Simulation summary

r²SCAN run on ThAgPO (space group P4/nmm) finished: volume = 17.4 Å³/atom
PBEsol run on Hf2TiN3 (hafnium titanium nitride) (space group I4/mmm), Zr_Hf defect, 1 out of 10 finished: lattice constant a = 3.127 Å, lattice constant c = 13.28 Å, mean distance from the doped site to its 6 nearest neighbours = 2.242 Å, change in volume per atom = 0.315 %
PBE run on Cs4HFI2 (space group Cmmm) (remark: doubtful) finished: hole mass (harmonic mean over directions) = 5.696 m_e
rVV10 run on AlN (space group P-6m2) finished: formation energy = -1.09 eV/atom; vs lab value: AlN (hexagonal, P63mc): formation enthalpy -318 kJ/mol (298 K)